* Ca₃Pt₃Zn in Cmcm, orthorhombic: r²SCAN ε1 at 633 nm -2.8, imaginary dielectric function ε2(633 nm) 12
* ordered Ta₀.₅Nb₀.₅Co₂ in F4̄3m, cubic: r²SCAN lightness (L*) 81, a* 2, CIELAB b* (+ yellow, − blue) 2, C* 3
* SbP₅O₁₅ in P2₁/m, monoclinic: r²SCAN+rVV10 Vzz(Sb) -17.3 ×10²¹ V/m², Sb-site field-gradient asymmetry parameter 0.31, magnitude of the Sb quadrupole coupling constant 227 MHz, highest ν_NQR(Sb) 66.8 MHz
* Y3N2S in P-3m1: r²SCAN Y 4d orbital occupancy per atom 1.6, mean energy of the filled yttrium 4d states measured from the Fermi level -3.73 eV, N 2p orbital occupancy per atom 4.2, mean energy of the filled nitrogen 2p states measured from the Fermi level -3.78 eV, S 3p orbital occupancy per atom 4.7, mean energy of the filled sulfur 3p states measured from the Fermi level -4.98 eV
* CuMn₅Cl₁₂ in C2/m, monoclinic: r²SCAN+U+rVV10 shifted to the HSE06 gap calculated optical absorption onset relative to Eg 0.08 eV, lowest photon energy with direct absorption coefficient α_dir ≥ 10 μm⁻¹ 7.04 eV, coefficient of direct absorption for 589 nm light 0.90 per μm, ideal solar cell efficiency for a 0.5 μm thick absorber with direct absorption only 16.3 %
* TiNi2Pt in Cmcm: r²SCAN average Bader charge of Ti 1.56 e, average Bader charge of Ni -0.21 e, average Bader charge of Pt -1.14 e
* SnAs₂Te₄ in Cmcm, orthorhombic: r²SCAN+rVV10 As 4p orbital occupancy per atom 3.0, mean energy of the filled arsenic 4p states measured from the Fermi level -4.22 eV, Te 5s orbital occupancy per atom 1.9, mean energy of the filled tellurium 5s states measured from the Fermi level -11.13 eV, Te 5p orbital occupancy per atom 4.1, mean energy of the filled tellurium 5p states measured from the Fermi level -2.72 eV
* C₂₀H₂₆N₄O₆S₂ in P1̄, triclinic: r²SCAN+rVV10 average Bader volume per C atom 9.9 Å³, average Bader volume per H atom 5.6 Å³, average Bader volume per O atom 17.6 Å³, average Bader volume per N atom 12.6 Å³, average Bader volume per S atom 17.0 Å³
* Eu2CdP2 in Cmc21: r²SCAN+rVV10 ρ × λ (worst axis) 636 ×10⁻¹⁶ Ω m², degree of transport spin polarisation 100 %
* Pa6C5H in C2/m: r²SCAN ε1 at 633 nm 4.9, imaginary dielectric function ε2(633 nm) 18
* Mg3WPt12 in P4/mmm: r²SCAN volume per atom 15.2 Å3/atom
* Ti₅TaRh₆ in Immm, orthorhombic: r²SCAN average Bader volume per Ti atom 9.4 Å³, average Bader volume per Ta atom 15.3 Å³, average Bader volume per Rh atom 19.2 Å³
* ThCu2Ge2 in I4/mmm: r²SCAN density of states at the Fermi energy including spin-orbit interaction 0.30 per eV per atom
* Y6SbS4 in Cmcm, 121Sb Mössbauer spectrum: r²SCAN Sb Mössbauer shift δ (w.r.t. InSb) 1.67 mm/s, Sb quadrupole coupling constant 6.17 mm/s, Vzz(Sb) -14.1 ×10²¹ V/m², Sb-site field-gradient asymmetry parameter 0.68
* Ca₃ZnGa₃Ge₂ in P6̄2m, hexagonal: r²SCAN magnitude of the Zn quadrupole coupling constant 1.82 MHz, highest ν_NQR(Zn) 0.546 MHz, Vzz(Ga) -3.34 ×10²¹ V/m², Ga-site field-gradient asymmetry parameter 0.12, magnitude of the Ga quadrupole coupling constant 13.8 MHz, highest ν_NQR(Ga) 6.93 MHz
* V2Ni9Zn in P4/mmm: r²SCAN reflectance at 450 nm 70 %, reflectance at 550 nm 70 %, reflectance at 633 nm 69 %, reflectance at 650 nm 70 %
* VW₄Mo₂ in P1̄, triclinic: r²SCAN DOS at EF 0.40 per eV per atom
* CsPuSnSe₃ in P2₁/m, monoclinic: r²SCAN+rVV10 m(Pu) 4.80 Bohr magnetons
* inverse spinel magnesium orthostannate in Imma, orthorhombic: r²SCAN hole effective mass along [100] 1.1 m0, hole effective mass along the c axis 46 m0
* K₄La₃NpTe₈ in R3̄m, rhombohedral: r²SCAN+rVV10 shifted to the HSE06 gap refractive index at 589 nm (E ⊥ c) 2.94, n (E ∥ c, λ = 589 nm) 2.50
* Ca₂YRhO₆ in P2₁/c, monoclinic: HSE06 calculated energy gap 0.85 eV
* TaCo₂Ru in P4/mmm, tetragonal, Mössbauer hyperfine parameters of 99Ru: r²SCAN δ(Ru) relative to metallic Ru 0.03 mm/s, Ru quadrupole coupling constant -0.08 mm/s, Vzz(Ru) -0.99 ×10²¹ V/m², Ru-site field-gradient asymmetry parameter 0.00
* Cs₂InBr₅ in I4mm, tetragonal: r²SCAN+rVV10 shifted to the HSE06 gap refractive index n (λ → ∞) 1.76, electronic part of the relative permittivity (εel) 3.08, real refractive index (589 nm) 1.80, long-wavelength Δn 0.049, optical anisotropy Δn (589 nm) 0.059, Abbe no. 25
* BaYAgTe₃ in P2₁/m, monoclinic: r²SCAN+rVV10 energy separation between the two highest valence bands 0.11 eV
* La₂RuRh₃Si₄ in P4̄m2, tetragonal: r²SCAN average Bader charge of La 1.58 e, average Bader charge of Ru -0.95 e, average Bader charge of Rh -0.99 e, average Bader charge of Si 0.19 e
* Ca(XeF2)4(AsF6)2 in P21: r²SCAN+rVV10 F 2p orbital occupancy per atom 5.5, centroid of the occupied F 2p PDOS (E_VBM = 0) -2.49 eV
* MgInGa in F4̄3m, cubic: r²SCAN bare conduction-electron plasma energy Ep 4.53 eV, lowest plasmon energy 12.29 eV, solar absorptance of an opaque sample 39 %, T_vis of a 10 nm film 7 %, avg. Im ε_inter for λ from 800 to 2500 nm 21
* La₂Pt₃GaAl₄ in P4̄m2, tetragonal: r²SCAN volume per atom 19.7 Å3/atom
* TiFePt₆ in P4/mmm, tetragonal: r²SCAN volume per atom 14.8 Å3/atom
* La₅ZnSn₂ in I4/mcm, tetragonal: r²SCAN plasma frequency 1.93 eV, rms band velocity at the Fermi level 2.28 ×10⁵ m/s, product of electrical resistivity ρ and carrier mean free path λ 32.8 ×10⁻¹⁶ Ω m², ωp,min 1.73 eV, max. plasma freq. 2.28 eV, figure of merit ρλ along the optimal transport axis 27.7 ×10⁻¹⁶ Ω m²
* Ba8In in I4/mmm: r²SCAN shear modulus G 6.1 GPa, Young's modulus 15.0 GPa, Poisson's ratio σ 0.23, ρ_calc 3.79 g/cc, K 9.2 GPa, universal anisotropy 2.2
* LaCoC in P21/c: r²SCAN ε″ (interband, 3 eV) 14, ε″ (interband, 5 eV) 9.1